According to SevenNet-l3i5 (machine-learned potential), tetragonal KAcPb₂Se₄ (I4/mmm) has a volume per atom of 31.8 Å³ per atom.
At the DFT (PBEsol) level, tetragonal MgLaCu (P4/nmm) shows a volume per atom of 22.7 Å³ per atom.
According to DFT (PBEsol), monoclinic ordered In₀.₅Al₀.₅S₀.₅Te₀.₅ (Pm) (-1% biaxial strain in the (001) plane) has an a of 4.642 angstrom, a cell length b of 3.999 angstrom, a unit cell dimension c of 10.83 angstrom, a ρ of 4.980 g/cm3, an average nearest-neighbor distance of 2.547 angstrom and a min. Al–1NN distance of 2.306 angstrom.
According to N12, Pb5SnTe6 (C2/m) (+1.5% biaxial strain in the (100) plane) has a ΔE vs. the undeformed cell of 2.586 meV/atom and an average in-plane stress (tensile positive) of 0.855 GPa.
At the optB88-vdW level, hexagonal TiAu₅ (P-62m) (remark: doubtful: the average over energy may be far from the value at the Fermi level itself, and can even change the other way) shows a DOS within ~0.2 eV of E_F of 0.732 states/eV per atom.
According to PET-OMAD-S (machine-learned potential), monoclinic Ba₂Ga₂O₅ (C2/m) has an incompressibility of 96 GPa.
At the DFT-LDA level, ZnGePSb (Cc) shows an electron effective mass m* of 0.03 m₀.
According to r2SCAN meta-GGA, NaLi2VO4 (I-42m) has a formation enthalpy of -2.48 eV/atom.
At the r2SCAN meta-GGA level, In3Ga3N5As (P3m1) shows a volume per atom of 15.1 Å³ per atom.
At the DFT-LDA level, orthorhombic Pb₅Si₃ (Amm2) shows a DOS within ~0.2 eV of E_F of 0.354 states/eV per atom.
According to r2SCAN meta-GGA, orthorhombic Li₂CdSiSe₂Te₂ (Fmm2) (remark: doubtful) has a hole conductivity effective mass (directional harmonic mean) of 0.713 m₀.
At the HISS level, orthorhombic ordered K₂Si₀.₅Ge₀.₅P₂ (I222) (+2% uniaxial strain along [001]) shows a computed band-gap energy of 2.13 eV.
At the HSE06 hybrid DFT level, tetragonal Ca₃MgCu₂ (P4/mmm) (+1% biaxial strain in the (100) plane) shows a volume per atom of 26.7 Å³ per atom.
According to optPBE-vdW, monoclinic ordered Al₀.₅In₀.₅Se₂ (C2/m) (remark: doubtful: the gap is so narrow that the bands may be inverted) has an electron effective mass m* of 0.17 m₀.
According to DFT (PBEsol), orthorhombic Au₂NiAg₃In₂ (C222) has an incompressibility of 129 GPa.
At the SevenNet-0 (machine-learned potential) level, trigonal CdHg₅S₄Te₂ (P3m1) shows a formation enthalpy of -0.21 eV/atom.